{"formula": "alpha-alumina", "case": "Ru on the Al site (Ru_Al), charge 0, spin 1/2, about C3 symmetry, nucleus: O with 4 Al at 1.84 to 1.98 Å, 3.84 Å from the atom with the most spin, mean of 3 alike", "xc": "hybrid DFT (HSE06)", "smallest-magnitude principal value of the ¹⁷O hyperfine tensor [MHz]": -0.81, "¹⁷O HFC principal value A_ii (second largest in magnitude) [MHz]": -0.84, "principal component of A(¹⁷O) with the largest absolute value [MHz]": -2.05, "A_iso^core(¹⁷O) [MHz]": 0.16}